Computed values

4H-SiC, vacancy–Mg defect pair (v_C–Mg_Si), 4H host, complex of charge 0 spanning the C site (4 Si atoms 1.88–1.90 Å away) and the Si site (4 C atoms 1.88–1.89 Å away) by r²SCAN (remark: the vacancy's electrons may be shared out unevenly) -> Bader charge of C (mean over 2 atoms 3.6 Å from the defect's centre) -2.71 e, Bader charge of C (mean over 2 atoms 3.8 Å from the defect's centre) -2.71 e
hydroxylated h-La₂O₃(0001) with 10.0 OH nm⁻², C atom (bonded to O and 2 C) of intact adsorbed acetylacetone (enol), surface coverage 0.83 nm⁻² by r2SCAN on r2SCAN+rVV10 geometries (remark: one of several forms of this termination; the surface is metastable, as it has a lower form; at best metastable, as a reacted form is lower; a bond of the surface opens; a little less sure, as it converged slowly) -> Bader charge of C (with the core hole, counting its charge) -0.50 e, adsorbate's gain of Bader electrons with the core hole (which overstates the charge transfer) 0.21
clean Cu(111), C atom (in CO; bonded to O, and to 3 Cu of the surface) of the adsorbed product of the step W(CO)6 → W(CO)5* + CO*, surface coverage 1.14 nm⁻² by r2SCAN on r2SCAN+rVV10 geometries (remark: the product may have lower forms) -> Bader charge of C (ground state) 0.72 e, Bader charge of C (with the core hole, counting its charge) 0.03 e, adsorbate's gain of Bader electrons with the core hole (which overstates the charge transfer) 1.17
α-cristobalite SiO2(101) with 4.9 single silanols per nm², C atom (in C4H10BO2; bonded to 3 H and C; one of 2 alike) of the adsorbed product of the step O-H* + B(OEt)3 → O-B(OEt)2* + EtOH, coverage 0.61 per nm² by r2SCAN on r2SCAN+rVV10 geometries (remark: the product may have lower forms) -> Bader charge of C (ground state) -0.01 e, Bader charge of C (with the core hole, counting its charge) -1.10 e, adsorbate's gain of Bader electrons with the core hole (which overstates the charge transfer) 0.05
Ru(0001) with 1 ML of H in fcc sites, C atom (in C12H31MoN4, which has no bond to the surface; bonded to 3 H and N; C-N 1.45 Å) of reacted Mo(NtBu)2(NMe2)2 (turned into C12H31MoN4 (with H from the slab, with no bond to the surface)), surface coverage 0.63 nm⁻² by r2SCAN on r2SCAN+rVV10 geometries (remark: other products may be lower; a charge-transfer final state, so the main line may lie higher) -> Bader charge of C (with the core hole, counting its charge) -0.76 e, adsorbate's gain of Bader electrons with the core hole (which overstates the charge transfer) 0.47
amorphous HfO2 with 6.7 F per nm², C atom (bonded to 2 O) of intact adsorbed CO2, coverage 0.84 per nm² by r2SCAN on r2SCAN+rVV10 geometries (remark: one small patch, and a learned potential made the glass; the surface is metastable, as it has a lower form; a bond of the surface opens) -> Bader charge of C (ground state) 2.27 e
hydroxylated anatase TiO₂(001) surface (4.7 terminal OH/nm²), C atom (in CH3O; bonded to 3 H and O) of the adsorbed product of the step OH* + MeOH → OMe* + H2O, surface coverage 0.78 nm⁻² by r2SCAN on r2SCAN+rVV10 geometries (remark: the real surface's full reconstruction is left out; the product may have lower forms) -> Bader charge of C (ground state) 0.47 e, Bader charge of C (with the core hole, counting its charge) -0.59 e, adsorbate's gain of Bader electrons with the core hole (which overstates the charge transfer) 0.23
hydroxylated monoclinic ZrO₂(001) surface (7.5 bridging OH/nm²), C atom (in C12H29N3Ta; bonded to N and 3 C) of the adsorbed product of the step O-H* + Ta(NtBu)(NEt2)3 → O-Ta(NtBu)(NEt2)2* + HNEt2, surface coverage 0.93 nm⁻² by r2SCAN on r2SCAN+rVV10 geometries (remark: the product may have lower forms) -> Bader charge of C (ground state) 0.48 e, Bader charge of C (with the core hole, counting its charge) -0.65 e, adsorbate's gain of Bader electrons with the core hole (which overstates the charge transfer) 0.16
TiN(111) with a complete NH monolayer at the would-be N positions, C atom (bonded to 3 H and Al; one of 2 alike) of intact adsorbed AlMe2(OiPr), surface coverage 1.08 nm⁻² by r2SCAN on r2SCAN+rVV10 geometries (remark: an idealized termination; the hole is probably overscreened in this small cell) -> Bader charge of C (with the core hole, counting its charge) -1.34 e, adsorbate's gain of Bader electrons with the core hole (which overstates the charge transfer) 0.27
clean Si(100)-p(2×2) with buckled dimers, C atom (in C4H10N; bonded to 2 H, N and C; one of 2 alike) of reacted Ta(NtBu)(NEt2)3 (split into C12H29N3Ta (on Si) and C4H10N (on Si)), surface coverage 0.42 nm⁻² by r2SCAN on r2SCAN+rVV10 geometries (remark: other products may be lower) -> Bader charge of C (ground state) 0.47 e, Bader charge of C (with the core hole, counting its charge) -0.71 e, adsorbate's gain of Bader electrons with the core hole (which overstates the charge transfer) 0.19, range of the initial-state C 1s shifts over the like atoms (highest less lowest) 0.11 eV
clean β-Si₃N₄(101̄0) slab, C atom (bonded to H, 2 C and Ru; one of 10 alike) of intact adsorbed RuCp2, surface coverage 0.76 nm⁻² by r2SCAN on r2SCAN+rVV10 geometries -> Bader charge of C (ground state) -0.16 e, Bader charge of C (with the core hole, counting its charge) -1.24 e, adsorbate's gain of Bader electrons with the core hole (which overstates the charge transfer) 0.21, range of the initial-state C 1s shifts over the like atoms (highest less lowest) 0.60 eV
amorphous Al2O3 with 7.2 OH per nm², C atom (in a molecule with no bond to the surface; bonded to H, 2 C and Ru; one of 10 alike) of intact adsorbed RuCp2, coverage 0.90 per nm² by r2SCAN on r2SCAN+rVV10 geometries (remark: one small patch, and a learned potential made the glass; the surface is metastable, as it has a lower form) -> Bader charge of C (ground state) -0.13 e, Bader charge of C (with the core hole, counting its charge) -1.23 e, adsorbate's gain of Bader electrons with the core hole (which overstates the charge transfer) 0.06, range of the initial-state C 1s shifts over the like atoms (highest less lowest) 0.17 eV
bare W(110), C atom (bonded to H and 2 C, and to 2 W of the surface) of intact adsorbed ZrCp(NMe2)3, coverage 0.88 per nm² by r2SCAN on r2SCAN+rVV10 geometries (remark: partly dissociated, with a bond stretched by over 18%) -> Bader charge of C (ground state) -0.28 e, Bader charge of C (with the core hole, counting its charge) -1.20 e, adsorbate's gain of Bader electrons with the core hole (which overstates the charge transfer) 0.83
clean Pt(111), C atom (in C2H5; bonded to 2 H and C, and to Pt of the surface) of the adsorbed product of the step ZnEt2 → ZnEt* + Et*, surface coverage 0.94 nm⁻² by r2SCAN on r2SCAN+rVV10 geometries (remark: the program warned about the relaxation's electronic state; the product may have lower forms) -> Bader charge of C (ground state) -0.07 e, Bader charge of C (with the core hole, counting its charge) -1.02 e, adsorbate's gain of Bader electrons with the core hole (which overstates the charge transfer) 0.80